Calculated properties

At the PBE level, InMo3 (space group Fm-3m) shows a cell volume per atom of 16.9 Å3/atom.
According to SCAN, an atomically thin sheet of α-TiNI (space group Pmmn) (2 layers) has a CBM depth below vacuum of 5.40 eV.